| compound | system | method | remark | Wcl inside Ir (interfacial Ir layer stays attached) [J m-2] |
|---|---|---|---|---|
| coincidence interface of Ir(111) with TiN(001) | domain-matched at 16:11 surface unit cells, 4.3° twist, TiN carrying strains of 3.6% and 0.3% | r2SCAN meta-GGA | not checked against measurements; an idealized interface; the partner is strained, as a thick film wouldn't be; a lower structure may exist | 4.03 |